Calculated properties

DFT-r2SCAN run on Cu in Fm-3m, in uniaxial strain normal to (100), lateral lattice held finished: true tensile stress (at 1.2% tensile strain) = 2.34 GPa, true tensile stress (at 3% tensile strain) = 5.59 GPa, true tensile stress (at 6% tensile strain) = 10.4 GPa, true tensile stress (at 9% tensile strain) = 14.4 GPa, true tensile stress (at 12% tensile strain) = 17.7 GPa, true tensile stress (at 15% tensile strain) = 20.4 GPa
DFT-r2SCAN run on gallium nitride GaN, Ga-site P (P_{Ga}), charge +2, C3v symmetry, local vibrational mode: the highest of 5, 2-fold degenerate finished: share of the mode's kinetic energy (on an N 1.69 Å from the defect's P, the higher in share of 2 such) = 0.31, share of the mode's kinetic energy (on an N 1.69 Å from the defect's P, the lower in share of 2 such) = 0.31, share of the mode's kinetic energy (on the defect's P) = 0.20, share of the mode's kinetic energy (on an N 1.70 Å from the defect's P) = 0.02
r2SCAN+rVV10 run on fluorinated α-Al2O3(0001) (15.3 bridging F/nm²) after adsorption of 1.5 HF/nm², 1.37 nm² cell (remark: a rebuilt layer, which a real surface needn't reach) finished: mean Bader charge (added H bonded to 1 O) = 0.65 e, mean H-O bond length (added H bonded to 1 O) = 0.966 Å
transition-state theory on HSE06-D3(BJ)//r2SCAN+rVV10 run on amorphous Si3N4 surface with 4.3 NH2 nm⁻² and 4.3 NH nm⁻², reaction [C2H3O2]* + RuCp2 → C5H5* + [C2H3O2]Ru(C5H5) (RuCp2 = bis(cyclopentadienyl)ruthenium) at a full inhibitor layer of acetic acid (bound by AcOH + NH2* → C2H3O2* + NH3; 4.3 per nm²), less one molecule per cell,, 1.16 nm² cell, gas at 10 Pa (remark: not checked against measurements; from a constrained structure, not a true saddle; its edge-sharing tetrahedra may be unusually reactive; one patch of a glass that a learned potential made; the final products' energy is unknown; the slab has a lower form; with estimated vibrations) finished: log10 of the net rate per site in s⁻¹, ignoring competing reactions (150 °C) = -50.8, log10 of the net rate per site in s⁻¹, ignoring competing reactions (250 °C) = -41.2, log10 of the net rate per site in s⁻¹, ignoring competing reactions (350 °C) = -34.7
ωB97X-D3(BJ) run on gaseous TaFCl, name: chlorofluorotantalum (remark: a ground state's spin is unsure) finished: harmonic wavenumber (mode 1 of 3 in ascending order) = 28 cm-1, harmonic wavenumber (mode 2 of 3 in ascending order) = 388 cm-1, harmonic wavenumber (mode 3 of 3 in ascending order) = 655 cm-1
r2SCAN ΔSCF run on amorphous 1:1:4 indium-gallium-zinc oxide, O atom (neighbours Ga at 1.83 Å (which has 3 O), Zn at 1.90 Å (4 O), Zn at 2.02 Å (5 O); 2.44 Å from the defect) at an O vacancy holding one H (charge -1; as H on metal; the missing O was bonded to 2 Ga and 1 Zn; nearest metals Ga at 1.8 Å, Zn at 1.9 Å, Ga at 2.7 Å, Ga at 3.1 Å and Ga at 3.4 Å) (remark: not checked against measurements; a learned potential made the glass; it may ionize in a larger cell; metals trap two of the electrons, and in HSE06 such forms are almost never as stable as charge +1; without the cell's charged background, about 0.2 eV higher per unit of positive charge) finished: core-level O 1s binding-energy shift (relative to its element's mean in the defect-free film) = -0.96 eV
PBE0-D3(BJ) run on gaseous Nb(SiMe3)F4 finished: dipole moment = 2.20 D, HOMO energy = -7.28 eV, theoretical HOMO-LUMO gap = 4.79 eV, zero-point energy = 315.8 kJ/mol, standard entropy at 298 K = 503 J/(mol K), harmonic wavenumber of the strongest infrared band = 863 cm-1
DFT-HSE06 run on FeSi-type RuSi in P213, S on Si's site, with the pure elements as reservoirs (remark: an unsure finite-size correction; not checked against measurements) finished: formation energy with Fermi level in mid gap = 2.41 eV, most stable charge with Fermi level in mid gap = 2 e, formation energy with Fermi level at valence band top (charge +2) = 1.66 eV, formation energy with Fermi level at valence band top (charge +1) = 2.05 eV
PBE0-D3(BJ)/SMD//B3LYP-D4 with 12 explicit outer waters run on formation of [Ta(C2H3O2)(OH)4(H2O)] and H2O from [TaO(OH)3(H2O)2] and C2H4O2 in aqueous solution, ligand, in any protonation state: acetate (remark: not checked against measurements, and ωB97M-V/SMD's mean absolute error on binding constants is 1.8 log units) finished: log10 of the equilibrium constant at 25 °C = 3.0
optB88-vdW//rev-vdW-DF2 run on H-transfer step from adsorbed NHN to the Ir(111) surface, NHN* → N2* + H* (remark: the same calculation in rev-vdW-DF2 missed its lab check; the saddle is mainly another motion than the bond's breaking) finished: activation barrier from the adsorbed reactant = 0.64 eV
r2SCAN on r2SCAN+rVV10 geometries run on pristine (-111) facet of m-ZrO2, surface Zr atom (bonded to 6 O, and to Cl of the adsorbate; 1.3 Å below the adsorbate-free surface's top heavy atom; one of 4 alike) beside reacted SiCl4 (split into Cl3Si (on O and Zr) and Cl (on Zr)), coverage 0.75 per nm² (remark: other products may be lower) finished: Bader charge of Zr (ground state) = 2.63 e, Bader charge of Zr (with the core hole, counting its charge) = 2.65 e, range of the initial-state Zr 3d5/2 shifts over the like atoms (highest less lowest) = 0.37 eV
DD-r2SCAN run on c-In2O3, In-site Al (Al_{In}), on the In site with 6 O neighbours at a mean 2.18 Å, net spin 1 μB at charge +1 and 0 μB at charge 0, in a metastable form at charge +1 (remark: the host itself traps this carrier about as well) finished: transition level above valence band (+1/0) = 0.86 eV, transition level below conduction band (+1/0) = 2.66 eV
ωB97X-D3(BJ) run on gaseous TaOBr⁺, doublet, cation of: bromooxotantalum finished: zero-point energy = 0.102 eV
rev-vdW-DF2 run on Si-terminated PtSi(011) with adsorbed cyclo[CH(SiCl3)CHCHCHCH] (axes b < a < c) (remark: this method missed its lab check on binding energies) finished: harmonic free energy of adsorption at 10 Pa (200 °C) = -0.63 eV, harmonic free energy of adsorption at 10 Pa (300 °C) = -0.32 eV, harmonic free energy of adsorption at 10 Pa (400 °C) = -0.01 eV
HSE06 on r2SCAN+rVV10 geometries run on HfO2 (polar orthorhombic Pca2₁) doped with Al on 6.25% of the cation sublattice and charge-balanced by vacancies on 1.56% of O sites, clamped to the polar phase's (111) plane at -2% biaxial strain, in its own lowest orientation, one quasi-random Hf30Al2O63 cell (remark: not checked against measurements; the polar phase is strongly distorted; the best-oriented polar phase is strongly distorted) finished: highest filled level relative to the polar Pca21 film's (aligned at the anions) = 0.00 eV, lowest empty level relative to the polar Pca21 film's (aligned at the anions) = 0.00 eV
r2SCAN on r2SCAN+rVV10 geometries run on clean Ge(100)-p(2×2) surface with asymmetric dimers, surface Ge atom (bonded to 3 Ge, and to Cl of the adsorbate; 0.6 Å below the adsorbate-free surface's top heavy atom; one of 2 alike) beside the adsorbed product of the step HfCl4 → HfCl3* + Cl*, coverage 0.78 per nm² (remark: the product may have lower forms) finished: Bader charge of Ge (ground state) = 0.43 e, Bader charge of Ge (with the core hole, counting its charge) = 0.18 e, range of the initial-state Ge 3d5/2 shifts over the like atoms (highest less lowest) = 0.31 eV